DFT results

According to DFT (r2SCAN), RbCu3F6 [C2] has a formation enthalpy of -1.9 eV atom⁻¹.

According to DFT (r2SCAN), Y3AuIn3 [C2/m] has a formation enthalpy of -0.7 eV atom⁻¹.

According to DFT (r2SCAN), Pd4SnSb [Pnma] has a formation enthalpy of -0.5 eV atom⁻¹.

At the r2SCAN+rVV10 level, Cs2HfI2Br4 [I4/mmm] shows a formation enthalpy of -1.8 eV atom⁻¹.

At the DFT (r2SCAN) level, K3Na2InO4 [P2_1/c] shows a formation enthalpy of -1.5 eV atom⁻¹.

At the r2SCAN+rVV10 level, (CH3NH3)2NaRuCl6 [C2/m] shows a formation enthalpy of -0.7 eV atom⁻¹.

According to DFT (r2SCAN), Mg2HfRh4Sn [P4/mmm] has a formation enthalpy of -0.8 eV atom⁻¹.

According to r2SCAN+U, CoFe2(AsO4)2(OH)2·4H2O [P21/c] has a formation enthalpy of -1.3 eV atom⁻¹.

According to r2SCAN+rVV10, La2PtBr2 [R-3m] has a formation enthalpy of -1.7 eV atom⁻¹.

According to r2SCAN+rVV10, Y3Sb2As [I4/mmm] has a formation enthalpy of -1.5 eV atom⁻¹.

According to DFT (r2SCAN), CsZnTiOF5 [Imma] has a formation enthalpy of -3.2 eV atom⁻¹.

At the DFT (r2SCAN) level, CrFeB3 [Cmcm] shows a formation enthalpy of -0.3 eV atom⁻¹.

At the DFT (r2SCAN) level, Li3TiPt4 [I4/mmm] shows a formation enthalpy of -0.8 eV atom⁻¹.

At the DFT (r2SCAN) level, Sc3RuCu2 [Cmmm] shows a formation enthalpy of -0.4 eV atom⁻¹.

At the DFT (r2SCAN) level, ScAgAl2 [P4/mmm] shows a formation enthalpy of -0.3 eV atom⁻¹.

According to DFT (r2SCAN), Ta3MnB7 [Cmcm] has a formation enthalpy of -0.6 eV atom⁻¹.